full-Heusler Fe2TaAl in Fm-3m by r²SCAN → formation energy -0.29 eV/atom
rhombohedral AsInSeZn in R3m by r2SCAN+rVV10 → formation energy -0.54 eV/atom
spinel Ga₂O₄Zn by r²SCAN → formation energy -2.01 eV/atom
rhombohedral Pb₂Se₃Tl₂ in R-3m by r2SCAN+rVV10 → formation energy -0.56 eV/atom
KScZr2N4 in R-3m by GGA-PBEsol → formation energy -1.59 eV/atom
Cu2Th3S7 in P21/c by r²SCAN → formation energy -1.69 eV/atom
orthorhombic Hf₁₁N₁₂ in Cmcm, treated as non-magnetic by r²SCAN → formation energy -1.88 eV/atom
rhombohedral B₂W in R-3m by r²SCAN → formation energy -0.35 eV/atom